{"formula": "HfZrO4 (hafnium zirconium oxide)", "sg": "Pc, No. 7", "case": "Mn_Hf center, polar orthorhombic phase, Hf and Zr in alternate (001) planes, charge -1, spin 2, about C1 symmetry, nucleus: Mn with 6 O at 1.93 to 2.44 Å, part of the defect and with the most spin", "xc": "HSE06", "remark": "transition-metal guests' couplings missed their lab check; the orbital term is left out, and may be large", "⁵⁵Mn A-tensor principal component (smallest in magnitude) [MHz]": -50.0, "principal value of A(⁵⁵Mn) with the second-largest magnitude [MHz]": -140, "strongest principal component of the manganese-55 hyperfine interaction [MHz]": -142, "core-polarization contribution to the ⁵⁵Mn isotropic hyperfine constant [MHz]": -249}